Calculated properties

one S atom on freestanding h-BN monolayer with a Stone–Thrower–Wales defect, faces of the relaxed defect differ, and one is labelled the upper face by r²SCAN+rVV10 (remark: bonds of the sheet break open; new bonds form within the sheet; leaves out a step that changes one of the sheet's bonds; the atom heals the defect; only between two bound sites, not for getting free) → zero-point correction to the barrier to pass through the sheet from where it lands (from above) 0.02 eV